According to r²SCAN, In incorporated on the Au sublattice (In(Au)) in Sc2AuAl3 (space group R-3m) (1 in 8) has an electronic DOS in a window of about ±0.4 eV centered on the Fermi energy of 0.644 states/eV per atom. At the MS-PBEl level, Ge incorporated on the Si sublattice (Ge(Si)) in TaCoSi (space group Pnma) (1 in 8) shows an electronic DOS in a window of about ±0.4 eV centered on the Fermi energy of 0.408 states/eV per atom. At the HSE level, a neutral vacancy on the N sublattice (V(N)) in Y4CNSe2 (space group P2/m) (32-atom cell) shows an electronic DOS in a window of about ±0.4 eV centered on the Fermi energy of 0.258 states/eV per atom. According to r²SCAN, the neutral Pt self-interstitial (Pt(i)) in CaPtGe (space group P31m) (27-atom cell) has an electronic DOS in a window of about ±0.4 eV centered on the Fermi energy of 0.324 states/eV per atom.